When Ar trapped at a vacancy of Al in AlRh in Pm-3m is calculated with r2SCAN+rVV10 on rescaled r2SCAN geometries (remark: not checked against measurements; the small cell strains the interstitial, raising its energy), the log₁₀ c_v for 50% Ar trapping at 100 °C (c_v in vacancies per host atom) is -96.9, the log₁₀ c_v for 50% Ar trapping at 400 °C (c_v in vacancies per host atom) is -53.5 and the log₁₀ c_v for 50% Ar trapping at 800 °C (c_v in vacancies per host atom) is -33.4. We ran DFT-r2SCAN on Ar trapped at a vacancy of N in HfN in Fm-3m (remark: not checked against measurements; the small cell strains the interstitial, raising its energy) and found that its log₁₀ c_v for 50% Ar trapping at 100 °C (c_v in vacancies per host atom) is -50.9, its log₁₀ c_v for 50% Ar trapping at 400 °C (c_v in vacancies per host atom) is -28.2 and its log₁₀ c_v for 50% Ar trapping at 800 °C (c_v in vacancies per host atom) is -17.6.